Simulation summary

Fe6OF11 (space group Cm, No. 8)
functional: r2SCAN+U
minimum iron–oxygen bond distance d_min: 1.82 Å
minimum iron–fluorine bond distance d_min: 1.98 Å

MoTi2 (space group Pnma, No. 62)
functional: r2SCAN meta-GGA
minimum titanium–molybdenum bond distance d_min: 2.71 Å

WPd7 (space group I4/mmm)
functional: r2SCAN meta-GGA
smallest palladium–palladium separation d_min: 2.70 Å
minimum tungsten–palladium bond distance d_min: 2.70 Å

BaMg6Sn6 (space group Immm)
functional: r2SCAN meta-GGA
smallest tin–tin separation d_min: 2.86 Å
minimum magnesium–tin bond distance d_min: 2.96 Å
minimum barium–tin bond distance d_min: 3.35 Å

TbNi5Ge3 (space group Pnma)
functional: r2SCAN meta-GGA
minimum nickel–germanium bond distance d_min: 2.30 Å
minimum terbium–germanium bond distance d_min: 2.96 Å

Na2UTiSe4 (space group P2/m)
functional: r2SCAN meta-GGA
minimum titanium–selenium bond distance d_min: 2.73 Å
minimum uranium–selenium bond distance d_min: 2.83 Å
minimum sodium–selenium bond distance d_min: 2.93 Å

AlAgFr2Cl6 (space group Fm-3m, No. 225)
functional: r2SCAN+rVV10
minimum aluminum–chlorine bond distance d_min: 2.35 Å
minimum silver–chlorine bond distance d_min: 2.76 Å
minimum francium–chlorine bond distance d_min: 3.62 Å

TiNb2Pd (space group P4mm)
functional: r2SCAN meta-GGA
smallest niobium–niobium separation d_min: 2.78 Å
minimum titanium–niobium bond distance d_min: 2.78 Å
minimum titanium–palladium bond distance d_min: 2.79 Å